First-principles data

polar o-phase (Pca21) HfO<sub>2</sub> (011) film with 8 layers of metal ions and vacuum on both sides, polar c axis, coverage of 3 HF per 37 Å² on each face | r²SCAN+rVV10 (remark: not checked against measurements; includes the effect of the field from its faces' net charge; the bare film is only metastable) | energy of adsorption on the initially bare film, per HF (negative when energetically favoured) -2.169 eV